Within r2SCAN ΔSCF on r2SCAN+rVV10 geometries, a surface Ti atom (bonded to 5 N, and to C of the adsorbate; 0.1 Å above the adsorbate-free surface's top heavy atom) beside the adsorbed product of the step ZnEt2 → ZnEt* + Et* on clean TiN(100) (at a coverage of 0.86/nm²) (remark: its lab check passed, but had no case like this; the product may have lower forms) is found to have a core-level Ti 2p3/2 binding-energy shift (relative to the substrate's own line) of 0.38 eV, an initial-state part of the Ti 2p3/2 shift (relative to the substrate's own line) of 0.27 eV and a final-state (screening) part of the Ti 2p3/2 shift (relative to the substrate's own line) of 0.11 eV.
A surface Ti atom (bonded to 5 O, and to F of the adsorbate; 1.6 Å below the adsorbate-free surface's top heavy atom; one of 2 alike) beside intact adsorbed ClF3 on hydroxylated (001) surface of anatase TiO2 with 4.7 terminal OH groups per nm² (at a coverage of 0.78/nm²) was studied in HSE06 ΔSCF on r2SCAN+rVV10 geometries (remark: its lab check passed, but had no case like this; the real surface's full reconstruction is left out; partly dissociated, with a bond stretched by over 18%; less sure for a transition metal in a compound), where its core-level Ti 2p3/2 binding-energy shift (relative to the substrate's own line) equals 0.10 eV.